Calculated properties

## LiGe [I4$_{1}$/amd, no. 141]
r2SCAN results
mean Bader basin volume (Li): 3.6 Å³
mean Bader basin volume (Ge): 27.8 Å³